Computed values

With r²SCAN, we obtain for Cu3Au-type Ir3Ta a Drude plasma frequency calculated with r2SCAN of 5.38 eV, an electrical resistivity of a square nanowire 8 nm wide at room temperature (r2SCAN) of 25.3 μΩ cm, a phonon contribution to the resistivity at 77 K (Ziman formula, r2SCAN meta-GGA) of 1.13 μΩ cm, a phonon-limited temperature coefficient of resistivity α (r2SCAN, 300 K) of 0.36 % per K, a Drude relaxation time at room temperature (r2SCAN) of 21.8 fs and a ρ_max/ρ_min over crystal directions in r2SCAN of 1.